First-principles data

formula & symmetry & system & method & remark & formation energy [eV] \\
\hline
ordered NaNbSe$_{1.5}$S$_{0.5}$ & P3m1, trigonal & neutral S interstitial (S$_{\mathrm{i}}$), pure-element reservoirs, 32-atom supercell & rev-vdW-DF2 & doubtful: it includes the strain energy of another functional's geometry & 1.79 \\
SrCaTe4 & P4/nbm & neutral Sr vacancy, 24-atom cell, from the pure elements & DFT-HSE06 & doubtful: it includes the strain energy of another functional's geometry & 4.85 \\
Y3IrPdAgIn3 & P3 & neutral In vacancy, 27-atom cell, from the pure elements & DFT-HSE06 & doubtful: it includes the strain energy of another functional's geometry & 1.32 \\
platinum bismuth selenide (PtBi$_2$Se) & R$\bar{3}$m, rhombohedral & neutral missing Bi atom (v$_{\mathrm{Bi}}$), pure-element reservoirs, 28-atom supercell & PET-OMat-S (machine-learned potential) & - & 1.57 \\
Pd-Zn compound PdZn$_3$ & C2/m, monoclinic & neutral missing Pd atom (v$_{\mathrm{Pd}}$), supercell of 32 atoms, under palladium-rich conditions & DFT-r2SCAN & - & 1.81 \\
InGa2Al4N7 & R3m & neutral Al vacancy (site 4 of 4), 42-atom cell, from the pure elements & SevenNet-0 (machine-learned potential) & - & 8.90 \\
Ag$_2$CdGeS$_4$ & I$\bar{4}$2m, tetragonal & neutral missing Cd atom (v$_{\mathrm{Cd}}$), pure-element reservoirs, 32-atom supercell & r²SCAN+SOC & doubtful: it includes the strain energy of another functional's geometry & 3.01 \\
HgCdSTe & R3m & neutral Te vacancy, 28-atom cell, from the pure elements & DFT-PBEsol & - & 1.48 \\
magnesium indium aluminum oxide (MgInAlO$_4$) & Cm, monoclinic & neutral missing Al atom (v$_{\mathrm{Al}}$) (4-fold site), pure-element reservoirs, 28-atom supercell & MS0 & doubtful: it includes the strain energy of another functional's geometry & 10.63 \\
barium yttrium platinum phosphide (BaYPt$_2$P$_2$) & P$\bar{3}$m1, trigonal & neutral missing Ba atom (v$_{\mathrm{Ba}}$), pure-element reservoirs, 24-atom supercell & DFT-r2SCAN & - & 3.89 \\
niobium rhodium sulfide (Nb$_2$RhS$_6$) & - & neutral missing Rh atom (v$_{\mathrm{Rh}}$) in a sheet, pure-element reservoirs, 45-atom supercell & DFT-PBEsol & - & 3.05 \\
Ge$_7$C & Imm2, orthorhombic & neutral missing Ge atom (v$_{\mathrm{Ge}}$) (site 1 of 7), supercell of 32 atoms, under germanium-rich conditions & DFT-PBEsol & doubtful & 1.70 \\